monoclinic NbInO₄ [No. 12] by r2SCAN -> E_f -2.51 eV/atom